First-principles data

* hexagonal Ti$_6$RuAlC$_4$ (P$\bar{6}$m2), Va$_\text{Ti}^{×}$ (site 3 of 3), 48-atom cell: r2SCAN+rVV10 electronic density of states near the Fermi level (within about 0.4 eV) 0.387 states/eV per atom